DFT results

orthorhombic NbWC2 (Pmm2), under uniaxial strain of +2% in the [100] direction by DFT-PBEsol → calculated band gap 0.00 eV
tetragonal Hf4CrC2N3 (I4mm) by MACE-MPA-0 (machine-learned potential) (remark: not the ground state) → enthalpy of formation -1.23 eV atom⁻¹
rhombohedral Ag6Cu (R-3) by DFT-HSE06 → lowest zone-centre optic mode frequency (negative when imaginary) 83.46 1/cm
triclinic Mg2Cd2ZnS5 (P1), P1-ordered, unlike-pair fraction 50% by PET-OMAD-S+D3(BJ) (machine-learned potential) → cell volume per atom 22.0 Å3/atom
orthorhombic C8H10 (Pbca), -4.5% biaxial strain parallel to (100), zero out-of-plane strain by HSE06+D3 → calculated direct gap Eg,dir 7.023 eV
orthorhombic Mg2SbAs3 (Cmc2_1) by DFT-r2SCAN → calculated band gap 0.77 eV
orthorhombic Mn5Pt (Cmmm), [001]–[100] shear strain: +3.38% by PBEsol+DMFT → maximum PM-phase persistent d-shell moment 1.984 Bohr magnetons, instantaneous d-shell moment (maximum over sites) 2.737 Bohr magnetons, quasiparticle mass enhancement 3.176
FePt2Ga (I4/mmm), -2% uniaxial strain along [001] by OFR2 → electronic density of states near the Fermi level (within about 0.2 eV) 0.476 states/eV per atom, average electron speed at the Fermi level 4.660 10⁵ m/s, spin polarization P close to the Fermi level -53.57 %, max. atomic spin moment ms 2.964 Bohr magnetons
CsSe3Cl (R3m) by DFT-PBEsol → ρ 3.216 g/cc, mean NN distance 2.667 Å, a 7.286 Å, lattice parameter c 13.65 Å, average distance from the Se site to its first coordination shell 2.419 Å
cubic CdScRhPt (F-43m) by vdW-DF-C09 → cell volume per atom 16.4 Å3/atom
rhombohedral Na3LaCl6 (R3) by DFT-r2SCAN (remark: doubtful) → direction-averaged hole mass mh (harmonic mean) 4.764 m0
tetragonal IrMo4Al5 (P4/mmm) by PET-OMat-S (machine-learned potential) → c11 304.4 GPa, c12 104.7 GPa, c13 131.6 GPa, c33 229.9 GPa, c44 92.54 GPa